First-principles data

Compound	Space group	Case	Method	Result	measured
NbTaLiNaO6	R3	neutral Vac_Ta center, 40-atom cell, from the pure elements	r2SCAN	formation energy E_f 17.97 eV	-
Ta2NbC3 (tantalum niobium carbide)	P-3m1	W_Nb center, 1 in 4	PBE	substitution energy 1.63 eV	-
SnRb2Br3Cl3	Fmm2	-	PBE	volumetric mass density 3.401 g/cm^3; average nearest-neighbor distance ⟨d_NN⟩ 2.826 Å; cell parameter a 10.70 Å; b 10.76 Å; unit cell dimension c 10.78 Å; average nearest-neighbor distance for chlorine atoms 2.483 Å	-
Ge3Si4	Imm2	As substituting for Si (site 6 of 8), 1 in 16	PBEsol	cell parameter a 3.938 Å; b 3.922 Å; unit cell dimension c 38.65 Å; mean dopant-site bond length (CN = 4) 2.442 Å; change in average atomic volume 0.306 %	-
ordered ZnS0.6Se0.4	R3m	-	PBEsol	cell parameter a 3.865 Å; unit cell dimension c 47.48 Å	-
Hf5ZrAl2N2 (hafnium zirconium aluminum nitride)	Cm	-	PBEsol	cell parameter a 11.32 Å; b 3.297 Å; unit cell dimension c 8.823 Å	-
Mo (molybdenum)	Im-3m	(001) slab, 11.0 Å film	RPBE	electron work function 3.75 eV	work function 4.53 eV (bcc, single crystal, (001) face)
Sc2In3AlN6 (scandium indium aluminum nitride)	Pm	neutral Vac_N center (next to 1 Al, 3 In and 2 Sc), 24-atom cell, from the pure elements	PBEsol	formation energy E_f 2.59 eV	-